1. OsFeSc (Imma): r2SCAN meta-GGA field gradient Vzz (Sc) -0.62 ×10²¹ V/m², field gradient's asymmetry (Sc) 0.29, quadrupole coupling size (Sc) 3.31 MHz, highest NQR line (Sc) 0.704 MHz, field gradient Vzz (Fe) -5.67 ×10²¹ V/m², field gradient's asymmetry (Fe) 0.06
2. Bi2Zr3Sb (Cmcm): r2SCAN+rVV10 elastic constant (C11) 133 GPa, elastic constant (C12) 56.6 GPa, elastic constant (C13) 79.2 GPa, elastic constant (C22) 199 GPa, elastic constant (C23) 40.1 GPa, elastic constant (C33) 200 GPa